Task: estimate the r2SCAN+rVV10 result for Y2ZrN2 (R-3m) (remark: doubtful: it includes the strain energy of another functional's geometry).
Answer: ΔHf -1.62 eV/atom

Task: estimate the PBEsol result for Nb2Al3 (Fdd2).
Answer: ΔHf -0.31 eV/atom

Task: estimate the LDA result for AuCu2Sn (Amm2) (remark: doubtful: it includes the strain energy of another functional's geometry).
Answer: ΔHf 0.04 eV/atom

Task: estimate the LDA result for PdSi (P213).
Answer: ΔHf -0.44 eV/atom
In the lab, PdSi (Pnma) shows a formation enthalpy of -54 kJ/mol, or -0.28 eV/atom.